Calculated properties

Calculations on Cs2TlInBr6 (space group Fm-3m) with r2SCAN+rVV10 yield an energy of formation of -1.4 eV/atom.

With r2SCAN+U, we obtain for Ba2CrF6 (space group P2_1/c) a mean Bader basin volume (Ba) of 24.0 Å³, a mean Bader basin volume (Cr) of 10.3 Å³ and a mean Bader basin volume (F) of 16.2 Å³.

With DFT-r2SCAN, we obtain for Ni5Sb (space group Cmmm) a magnetisation of 0.25 T and a spin polarisation at Fermi level of -62 %.

Calculations on AuInSe2 (space group P-1) with r2SCAN+rVV10 yield an electron mass within layers of 0.32 m_e, an electron density of states mass of 0.44 m_e, an effective density of conduction states at 300 K of 7.3e+18 per cm³, a distance to the next conduction band of 0.49 eV, a hole mass of 0.99 m_e and a hole mass within layers of 0.81 m_e.

With DFT-r2SCAN, we obtain for Li3Zn2Sn4 (space group P6_3/mmc) a colour CIELAB (L*) of 76, a colour CIELAB (a*) of -4, a colour CIELAB (b*) of -2 and a colour CIELAB (C*) of 5.

With DFT-r2SCAN, we obtain for Y3MgPt8 (space group R3m) a unscreened plasma energy of free electrons of 3.44 eV, a least unscreened plasma energy over polarisations of 3.39 eV, a sunlight absorbed by an opaque piece of 40 %, a daylight through a 10 nm film of 15 %, a width of hyperbolic range of 0.00 eV and a mean interband ε2 from 800 to 2500 nm of 41.

Calculations on Sr4MgRh3O12 (space group Im-3m) with DFT-r2SCAN yield a field gradient Vzz (Sr) of -1.40 ×10²¹ V/m², a field gradient's asymmetry (Sr) of 0.00, a quadrupole coupling size (Sr) of 10.3 MHz, a highest NQR line (Sr) of 1.72 MHz, a field gradient Vzz (Mg) of 0.00 ×10²¹ V/m² and a field gradient Vzz (Rh) of -2.18 ×10²¹ V/m².

Calculations on YRuO4 (space group P2_1/c) with DFT-r2SCAN yield a mean Bader basin volume (Y) of 12.2 Å³, a mean Bader basin volume (Ru) of 9.9 Å³ and a mean Bader basin volume (O) of 12.4 Å³.